* Cd3Al2GaSb3Te3 (space group Cm): r2SCANh (remark: doubtful: it includes the strain energy of another functional's geometry) ΔH_mix relative to CdAlSbTe (R3m) and CdGaSbTe (R3m) 0.136 meV/atom
* Rh2ZnB2 (space group I4/mmm): MACE-MPA-0 (machine-learned potential) (remark: doubtful: it relaxed to a cell whose proportions differ from the given one's by over 8%) G_Hill 61.60 GPa, VRH Young's modulus 162.6 GPa, elastic stiffness constant C11 265.9 GPa, elastic stiffness constant C12 54.97 GPa, elastic stiffness constant C13 130.6 GPa, elastic stiffness constant C33 188.6 GPa
* Al5P2Sb3 (space group R3m): r2SCAN meta-GGA (remark: without LO-TO splitting) highest Γ-point phonon frequency 440 1/cm
* GaAlPSb (space group Pmm2): DFT-LDA (remark: without LO-TO splitting) highest Γ-point phonon frequency 405 1/cm
* La4YSi2O12 (space group Cm): r2SCAN meta-GGA (remark: doubtful: the cell and its end members may not have kept one structure) ΔH_mix relative to Y5Si2O12 (C2/m) and La5Si2O12 (C2/m) 3.691 meV/atom
* Ta2PtAl3 (space group P63/mmc): HSE06 hybrid DFT elastic stiffness constant C33 381.4 GPa, elastic stiffness constant C44 119.0 GPa, Poisson's ratio νH in the Hill approximation 0.243, longitudinal acoustic velocity (polycrystalline average) 5.537 km s⁻¹, transverse sound velocity vt of the polycrystalline aggregate 3.228 km s⁻¹, ΘD (elastic) 428.7 K
* CuNiGe3O8 (space group Cm), -0.75% biaxial strain in the (100) plane: r2SCAN meta-GGA wavenumber of the lowest-lying optical phonon at the Brillouin zone centre (negative if imaginary) 159.5 1/cm
* CGe3Si8 (space group P3m1): PET-OMAD-S (machine-learned potential) wavenumber of the lowest-lying optical phonon at the Brillouin zone centre (negative if imaginary) 51.96 1/cm
* CaMgTi4O8 (space group Amm2): TPSS (remark: doubtful: it includes the strain energy of another functional's geometry) ΔH_mix relative to CaTi2O4 (Cmcm) and MgTi2O4 (Cmcm) 11.29 meV/atom
* Rb2NaHgF6 (space group Fm-3m), in the unit cell of Rb2NaZnF6: DFT (PBEsol) wavenumber of the lowest-lying optical phonon at the Brillouin zone centre (negative if imaginary) -55.84 1/cm
* Ge7S2SeTe4 (space group R3m): r2SCANh computed minimum direct energy gap 1.067 eV
* YInS2 (space group R-3m), in the unit cell of ScInS2: r2SCAN+rVV10 computed minimum direct energy gap 1.426 eV
* GaVO4 (space group C2/m): PET-MAD-S 1.6 (machine-learned potential) cell volume per atom 11 Å3/atom
* YTi2Al4 (space group I4/mmm): DFT (PBEsol) formation energy -0.4 eV atom⁻¹
* NbMo7 (space group Cmmm): HISS density of states N(E) averaged over approximately EF ± 0.2 eV 0.412 states/eV per atom
* GaB4As3PSb (space group P1), ε = -2.4% along [100], all other strain components zero: DFT (PBEsol) wavenumber of the lowest-lying optical phonon at the Brillouin zone centre (negative if imaginary) 144.2 1/cm, mean high-frequency relative permittivity 11.39, long-wavelength refractive index n∞ averaged over polarisation directions 3.375
* MoVS2Se2 (space group P3m1): r2SCAN+D3(BJ) wavenumber of the lowest-lying optical phonon at the Brillouin zone centre (negative if imaginary) 28.59 1/cm
* TaWRu4Rh2 (space group C2/m): r2SCAN meta-GGA formation energy -0.2 eV atom⁻¹
* In2Al3P2Sb3 (space group R3m), at 0.5 GPa: DFT (PBEsol) (remark: without LO-TO splitting) highest Γ-point phonon frequency 427 1/cm
* Ag2In2SeS3 (space group C2): r2SCAN meta-GGA me* 0.11 m_0
* Al2Ge2O7 (space group C2/m): DFT (PBEsol) wavenumber of the lowest-lying optical phonon at the Brillouin zone centre (negative if imaginary) -95.99 1/cm, mean high-frequency relative permittivity 3.441, long-wavelength refractive index n∞ averaged over polarisation directions 1.855
* InGa5P4As2 (space group P3m1): HSE06 hybrid DFT cell volume per atom 22 Å3/atom
* KMoCl6 (space group R-3): DFT (PBEsol) formation energy -1.2 eV atom⁻¹
* HgTl2F2 (space group I4/mmm): DFT-LDA cell volume per atom 22 Å3/atom
* CsCl-type PdIn: DFT-LDA density of states N(E) averaged over approximately EF ± 0.2 eV 0.345 states/eV per atom, Fermi velocity averaged over the Fermi surface 10.06 10⁵ m/s
* TaAu (space group P4/nmm), uniaxial strain ∥ [100]: -2.4%: MN12-L density of states N(E) averaged over approximately EF ± 0.2 eV 0.756 states/eV per atom, Fermi velocity averaged over the Fermi surface 5.215 10⁵ m/s
* Ti2GeSi (space group Pmma): DFT (PBEsol) cell volume per atom 17 Å3/atom
* InFeB2O6 (space group R-3), uniaxial strain ∥ [11-20]: +1%: HSE06 hybrid DFT (remark: not the ground state) computed electronic band gap 3.5 eV
* Ca2N2S (space group C2/c), uniaxial strain ∥ [010]: +1.6%: DFT-LDA (remark: without LO-TO splitting) highest Γ-point phonon frequency 1605 1/cm
* NaPtPS4 (space group I4/mcm), at 1 GPa: B1WC computed electronic band gap 2.5 eV
* VW2CN2 (space group Amm2): r2SCAN meta-GGA density of states N(E) averaged over approximately EF ± 0.2 eV 0.349 states/eV per atom, ħω_p (directional average) 4.345 eV, ⟨ρλ⟩ (orientational average) 12.22 10⁻¹⁶ Ω m²
* Mo3PtGeSi3 (space group P4mm): HSE06 hybrid DFT computed electronic band gap 0.0 eV